{"formula": "C8Ta3Ti4V", "sg": "C2/m", "case": "uniaxial strain ε = +2.4% along [001]", "xc": "r2SCAN+rVV10", "remark": "doubtful: the average over energy may be far from the value at the Fermi level itself, and can even change the other way", "near-Fermi-level density of states (DOS, window half-width ≈ 0.4 eV) [states/eV per atom]": 0.336}
{"formula": "Co4GeSi", "sg": "Pmc21", "case": "FM spin arrangement", "xc": "r2SCAN", "near-Fermi-level density of states (DOS, window half-width ≈ 0.4 eV) [states/eV per atom]": 0.713, "DOS spin polarization near E_F [%]": -39.03, "highest spin magnetic moment among all atomic sites [Bohr magnetons]": 1.109}
{"formula": "AuO2", "sg": "Fd-3m", "xc": "PBEsol", "remark": "doubtful", "near-Fermi-level density of states (DOS, window half-width ≈ 0.4 eV) [states/eV per atom]": 0.953}
{"formula": "FeH2MnO4", "sg": "Pmc21", "xc": "SCAN", "near-Fermi-level density of states (DOS, window half-width ≈ 0.4 eV) [states/eV per atom]": 0.202, "DOS spin polarization near E_F [%]": -100, "highest spin magnetic moment among all atomic sites [Bohr magnetons]": 3.997}